PBEsol run on tetragonal V₂Ir₃Al (110) (P4/mmm), slab thickness = 3.9 Å finished: surface energy = 2.99 J/m2
HSE06 run on tetragonal TaV₂Co₅ (100) (I4/mmm), slab thickness = 9.0 Å finished: density of states within about 0.2 eV of the Fermi level = 0.630 states/eV per atom